{"formula": "Pb2Ga2S5", "sg": "Pbca", "xc": "r²SCAN", "number of electrons in occupied 6s states per Pb atom": 1.9, "Pb 6s-band center vs. VBM (occupied states) [eV]": -6.90, "number of electrons in occupied 6p states per Pb atom": 1.4, "number of electrons in occupied 4s states per Ga atom": 1.0, "Ga 4s-band center vs. VBM (occupied states) [eV]": -7.73, "number of electrons in occupied 4p states per Ga atom": 1.7}
{"formula": "Na2UTi2Te6", "sg": "C2/m, no. 12", "xc": "r2SCAN+rVV10", "number of electrons in occupied 6d states per U atom": 2.5, "number of electrons in occupied 5f states per U atom": 3.0, "EF-referenced center of mass of the occupied U 5f partial DOS [eV]": -0.89, "number of electrons in occupied 3d states per Ti atom": 2.7, "EF-referenced center of mass of the occupied Ti 3d partial DOS [eV]": -1.89, "number of electrons in occupied 5s states per Te atom": 1.8}
{"formula": "Zr3NbO", "sg": "Pm-3m, no. 221", "xc": "r²SCAN", "number of electrons in occupied 4d states per Zr atom": 2.9, "EF-referenced center of mass of the occupied Zr 4d partial DOS [eV]": -1.99, "number of electrons in occupied 4d states per Nb atom": 4.3, "EF-referenced center of mass of the occupied Nb 4d partial DOS [eV]": -1.53, "number of electrons in occupied 2p states per O atom": 4.8, "EF-referenced center of mass of the occupied O 2p partial DOS [eV]": -7.39}
{"formula": "Ba2ZnHfS5", "sg": "Cmc21, no. 36", "xc": "r2SCAN+rVV10", "number of electrons in occupied 5p states per Ba atom": 6.0, "Ba 5p-band center vs. VBM (occupied states) [eV]": -11.86, "number of electrons in occupied 3d states per Zn atom": 10, "Zn 3d-band center vs. VBM (occupied states) [eV]": -6.00, "number of electrons in occupied 5d states per Hf atom": 2.6, "number of electrons in occupied 3p states per S atom": 5.1}
{"formula": "NiCuZnAl", "sg": "P4mm, no. 99", "xc": "r²SCAN", "number of electrons in occupied 3d states per Ni atom": 9.0, "EF-referenced center of mass of the occupied Ni 3d partial DOS [eV]": -2.11, "number of electrons in occupied 3d states per Cu atom": 9.8, "EF-referenced center of mass of the occupied Cu 3d partial DOS [eV]": -3.80, "number of electrons in occupied 3d states per Zn atom": 10, "EF-referenced center of mass of the occupied Zn 3d partial DOS [eV]": -7.66}
{"formula": "Gd2Co2I", "sg": "P-6m2", "xc": "r²SCAN", "number of electrons in occupied 5d states per Gd atom": 2.3, "EF-referenced center of mass of the occupied Gd 5d partial DOS [eV]": -2.51, "number of electrons in occupied 4f states per Gd atom": 7.0, "EF-referenced center of mass of the occupied Gd 4f partial DOS [eV]": -5.85, "number of electrons in occupied 3d states per Co atom": 7.7, "EF-referenced center of mass of the occupied Co 3d partial DOS [eV]": -2.70}
{"formula": "Cs3KAg2H6", "sg": "P-3m1", "xc": "r2SCAN+rVV10", "number of electrons in occupied 5p states per Cs atom": 6.0, "Cs 5p-band center vs. VBM (occupied states) [eV]": -8.55, "number of electrons in occupied 3p states per K atom": 6.0, "K 3p-band center vs. VBM (occupied states) [eV]": -13.60, "number of electrons in occupied 4d states per Ag atom": 9.9, "Ag 4d-band center vs. VBM (occupied states) [eV]": -3.31}
{"formula": "Cs2Sr2NpO6", "sg": "C2/m", "xc": "r2SCAN+U", "number of electrons in occupied 2p states per O atom": 4.9, "O 2p-band center vs. VBM (occupied states) [eV]": -1.50}
{"formula": "K2LiCaI5", "sg": "Cmc21, no. 36", "xc": "r2SCAN+rVV10", "number of electrons in occupied 3p states per K atom": 6.0, "K 3p-band center vs. VBM (occupied states) [eV]": -12.68, "number of electrons in occupied 5p states per I atom": 5.7, "I 5p-band center vs. VBM (occupied states) [eV]": -1.16}
{"formula": "La3Ru3Zn8", "sg": "Immm, no. 71", "xc": "r²SCAN", "number of electrons in occupied 3d states per Zn atom": 10, "EF-referenced center of mass of the occupied Zn 3d partial DOS [eV]": -7.30}
{"formula": "K2LiBiCl6", "sg": "P21/c, no. 14", "xc": "r2SCAN+rVV10", "number of electrons in occupied 3p states per K atom": 6.0, "K 3p-band center vs. VBM (occupied states) [eV]": -11.54, "number of electrons in occupied 6s states per Bi atom": 2.0, "Bi 6s-band center vs. VBM (occupied states) [eV]": -8.69, "number of electrons in occupied 6p states per Bi atom": 1.8, "number of electrons in occupied 3p states per Cl atom": 5.6}
{"formula": "Ce3Tl5", "sg": "Cmcm, no. 63", "xc": "r²SCAN", "number of electrons in occupied 6p states per Tl atom": 1.9, "EF-referenced center of mass of the occupied Tl 6p partial DOS [eV]": -1.92}
{"formula": "TiNiRhSn", "sg": "I-4m2, no. 119", "xc": "r²SCAN", "number of electrons in occupied 5s states per Sn atom": 1.3, "EF-referenced center of mass of the occupied Sn 5s partial DOS [eV]": -8.94, "number of electrons in occupied 5p states per Sn atom": 3.1, "EF-referenced center of mass of the occupied Sn 5p partial DOS [eV]": -4.13}
{"formula": "Sb2F7", "sg": "P21/m, no. 11", "xc": "r2SCAN+rVV10", "number of electrons in occupied 5s states per Sb atom": 1.4, "Sb 5s-band center vs. VBM (occupied states) [eV]": -5.17, "number of electrons in occupied 5p states per Sb atom": 1.0, "Sb 5p-band center vs. VBM (occupied states) [eV]": -4.05, "number of electrons in occupied 2p states per F atom": 5.6, "F 2p-band center vs. VBM (occupied states) [eV]": -3.26}
{"formula": "Sr3Ir2Ga4", "sg": "C2/m, no. 12", "xc": "r²SCAN", "number of electrons in occupied 5d states per Ir atom": 8.3, "EF-referenced center of mass of the occupied Ir 5d partial DOS [eV]": -2.31, "number of electrons in occupied 4s states per Ga atom": 1.4, "EF-referenced center of mass of the occupied Ga 4s partial DOS [eV]": -6.23, "number of electrons in occupied 4p states per Ga atom": 2.4, "EF-referenced center of mass of the occupied Ga 4p partial DOS [eV]": -2.18}
{"formula": "C18H20B2F6MnN12Sb", "sg": "P-1, no. 2", "xc": "r2SCAN+rVV10", "number of electrons in occupied 2p states per B atom": 1.8, "B 2p-band center vs. VBM (occupied states) [eV]": -5.85, "number of electrons in occupied 2p states per C atom": 2.8, "C 2p-band center vs. VBM (occupied states) [eV]": -5.71, "number of electrons in occupied 2p states per N atom": 3.4, "N 2p-band center vs. VBM (occupied states) [eV]": -6.17}
{"formula": "C14H18CoN12O8", "sg": "P-1, no. 2", "xc": "r2SCAN+rVV10", "number of electrons in occupied 3d states per Co atom": 7.2, "Co 3d-band center vs. VBM (occupied states) [eV]": -1.82, "number of electrons in occupied 2p states per C atom": 2.3, "C 2p-band center vs. VBM (occupied states) [eV]": -6.52, "number of electrons in occupied 2p states per O atom": 4.9, "O 2p-band center vs. VBM (occupied states) [eV]": -4.68}
{"formula": "La5AgAl4", "sg": "P4/mmm", "xc": "r²SCAN", "number of electrons in occupied 3p states per Al atom": 1.9, "EF-referenced center of mass of the occupied Al 3p partial DOS [eV]": -1.49}
{"formula": "PdAuGa3", "sg": "Immm", "xc": "r²SCAN", "number of electrons in occupied 4d states per Pd atom": 9.2, "EF-referenced center of mass of the occupied Pd 4d partial DOS [eV]": -3.95, "number of electrons in occupied 5d states per Au atom": 9.5, "EF-referenced center of mass of the occupied Au 5d partial DOS [eV]": -5.32, "number of electrons in occupied 4s states per Ga atom": 1.2, "EF-referenced center of mass of the occupied Ga 4s partial DOS [eV]": -6.29}
{"formula": "LuMoO4Cl", "sg": "P-1, no. 2", "xc": "r²SCAN", "number of electrons in occupied 5d states per Lu atom": 1.1, "Lu 5d-band center vs. VBM (occupied states) [eV]": -3.11, "number of electrons in occupied 4f states per Lu atom": 14, "Lu 4f-band center vs. VBM (occupied states) [eV]": -2.42, "number of electrons in occupied 4d states per Mo atom": 3.4, "Mo 4d-band center vs. VBM (occupied states) [eV]": -4.54}
{"formula": "Y4Rh7As6", "sg": "Im-3m, no. 229", "xc": "r²SCAN", "number of electrons in occupied 4p states per As atom": 3.5, "EF-referenced center of mass of the occupied As 4p partial DOS [eV]": -4.50}
{"formula": "Rb3Ag2PbCl9", "sg": "P-3m1", "xc": "r2SCAN+rVV10", "number of electrons in occupied 4p states per Rb atom": 6.0, "EF-referenced center of mass of the occupied Rb 4p partial DOS [eV]": -10.07, "number of electrons in occupied 4d states per Ag atom": 9.6, "EF-referenced center of mass of the occupied Ag 4d partial DOS [eV]": -3.23, "number of electrons in occupied 6s states per Pb atom": 1.7, "EF-referenced center of mass of the occupied Pb 6s partial DOS [eV]": -7.10}
{"formula": "Na2MnCl6", "sg": "R-3", "xc": "r2SCAN+U+rVV10", "number of electrons in occupied 3d states per Mn atom": 5.0, "Mn 3d-band center vs. VBM (occupied states) [eV]": -3.79, "number of electrons in occupied 3p states per Cl atom": 5.5, "Cl 3p-band center vs. VBM (occupied states) [eV]": -1.56}
{"formula": "La2MgZn3In4", "sg": "P-4m2", "xc": "r²SCAN", "number of electrons in occupied 5d states per La atom": 2.3, "EF-referenced center of mass of the occupied La 5d partial DOS [eV]": -1.88, "number of electrons in occupied 4f states per La atom": 0.1, "EF-referenced center of mass of the occupied La 4f partial DOS [eV]": -1.25, "number of electrons in occupied 3d states per Zn atom": 9.9, "EF-referenced center of mass of the occupied Zn 3d partial DOS [eV]": -7.49}